First-principles data

Task: estimate the PET-OMat-S (machine-learned potential) result for NaInRbKCl₆ [#216] (remark: without LO-TO splitting).
Answer: highest Γ-point phonon frequency 285 1/cm